Formula	Space group	System	Functional	Theoretical band gap [eV]
GeSiO4	Cmmm	-	PBE0	5.3
K2CuCl4	P4/mmm	keeping the K2PdCl4 lattice	r2SCAN+rVV10	0.7